Formula & Symmetry & Case & lab value & Method & Remark & Result \\
\hline
La2Si2O7 & P1 & Zr on La's site, site 1a at 0.31 0.0 0.49 & - & r2SCAN with HSE06 band edges & further charges may be stable & (+/0) donor level above the valence band 4.96 eV; (+/0) donor level below the conduction band 1.20 eV \\
ErPdZn(10-10) & P-62m & Er termination above Pd & - & DFT (r2SCAN) & - & outward shift δz of outer Er atoms with respect to mid-slab -0.20 Å \\
RhSbAs & P21/c & Sn on As's site, in the growth that favours it most & - & r2SCAN with HSE06 band edges & - & formation energy (E_F = E_g/2) 0.58 eV \\
AgIn3As2S2(001) & P-4m2 & a half layer of Ag termination above S & - & r2SCAN+rVV10 & - & calculated E_g(surface) 0.18 eV \\
hexagonal GeO2 & - & N-N pair (N_{O}–N_{O}) & - & DFT (r2SCAN) & - & binding energy E_b for N_{O}^× + N_{O}^• -> (N_{O}-N_{O})^• (energy released on pairing) 2.64 eV; binding energy E_b for N_{O}^× + N_{O}^× -> (N_{O}-N_{O})^× (energy released on pairing) 0.92 eV; binding energy E_b for N_{O}′ + N_{O}′ -> (N_{O}-N_{O})′′ (energy released on pairing) -0.51 eV \\
MnBrF & P21/m & - & - & r2SCAN+U+rVV10 & - & energy cost of exfoliation per unit area (ΔE_exf) 12.9 meV/Å^2; energy cost per atom of exfoliating a layer 46 meV atom⁻¹; exfoliation energy E_exf referenced to a more stable stacking sequence 13.5 meV/Å^2; IE (monolayer) 6.77 eV \\
La5O2NS4 & C2/m & C on N's site & - & DD-RSH-CAM & further charges may be stable & (3+/2+) triple donor level above the valence band 1.61 eV; (3+/2+) triple donor level below the conduction band 1.06 eV; (2+/+) double donor level above the valence band 1.87 eV; (2+/+) double donor level below the conduction band 0.79 eV; (+/-) transition level above the valence band 2.12 eV; (+/-) transition level below the conduction band 0.55 eV \\
B27 FeB(001) & - & FeB termination above FeB & - & DFT (r2SCAN) & - & outward shift δz of outer Fe atoms with respect to mid-slab -0.07 Å; outward shift δz of outer B atoms with respect to mid-slab -0.14 Å \\
B31 NiSi & - & - & formation enthalpy = -20.6 kcal/mol, or -0.447 eV/atom (298 K) & DFT (r2SCAN) & - & formation energy -0.47 eV/atom \\
C3H5KN4O3S & P21/c & - & - & r2SCAN+rVV10 & - & energy cost of exfoliation per unit area (ΔE_exf) 20.6 meV/Å^2; energy cost per atom of exfoliating a layer 24 meV atom⁻¹; IE (monolayer) 6.30 eV; monolayer electron affinity 1.51 eV; monolayer thickness between outermost atomic centers 9.45 Å \\
tetragonal SrHfO3 & I4/mcm & N on the O site, at (0, 0, 0.25), Wyckoff 4a & - & hybrid DFT (HSE06) & The perfect crystal gains by a distortion that a defect or a carrier set off in another calculation, so it is probably unstable at 0 K, and these numbers are for the undistorted form & (3+/2+) triple donor level above the valence band 1.00 eV; (3+/2+) triple donor level below the conduction band 4.72 eV; (0/-) acceptor level above the valence band 2.01 eV; (0/-) acceptor level below the conduction band 3.71 eV \\
Ba2AlSbO6 & Fm-3m & (311) surface, ending in half a plane of Sb over BaO3 & - & DFT (r2SCAN) & - & specific surface energy 1.09 J m-2 \\